Crystal & Space group & System & Method & Remark & Energy of substitution [eV] \\
\hline
TiWN & No. 109 & S-on-N substitution (SN), 1 in 10 & optB88-vdW & doubtful: it includes the strain energy of another functional's geometry & 2.95 \\
cubic NbC & - & N-on-C substitution (NC), 1 in 27 & PET-OMAD-S (machine-learned potential) & - & -1.38 \\
Ti2AlN & P63/mmc & Si substituting for Al, 1 in 8 & hybrid DFT (HSE06) & doubtful: it includes the strain energy of another functional's geometry & -0.08 \\
TaW6Mo & No. 65 & Cr-on-Mo substitution (CrMo), 1 in 4 & DFT (r2SCAN) & - & 0.77 \\
La2GeI2 & No. 166 & P-on-Ge substitution (PGe), 1 in 7 & r2SCAN+D3(BJ) & doubtful & -1.80 \\
Ga4NPAs2 & No. 38 & Te-on-As substitution (TeAs), 1 in 8 & PET-MAD-S 1.6 (machine-learned potential) & - & 0.40 \\
GdNbO4 & C2/c & Mg substituting for Nb, 1 in 4 & DFT-PBEsol & - & 8.21 \\
alpha-PbO2 & No. 60 & Ga-on-Pb substitution (GaPb), 1 in 8 & r2SCAN+rVV10 & - & -0.58 \\
RbVN2 & No. 227 & C-on-N substitution (C_N), 1 in 16 & DFT-PBEsol & doubtful: the cell's symmetry or starting geometry may have kept it from a lower structure & 3.41 \\
Si3C2Sn & No. 156 & O-on-C substitution (OC) (site 2 of 4), 1 in 12 & optPBE-vdW & doubtful: it includes the strain energy of another functional's geometry & -3.15 \\
9R-BaRuO3 & - & Zn-on-Ru substitution (ZnRu) (site 2 of 2), 1 in 6 & PET-OMAD-S (machine-learned potential) & - & -0.22 \\
TiVMo2O6 & No. 146 & Hf-on-Ti substitution (Hf_Ti), 1 in 4 & r2SCAN+rVV10 & doubtful: the cells may differ in a second way, such as a distortion that only some of them made, so their differences needn't come from the stated change & -0.68 \\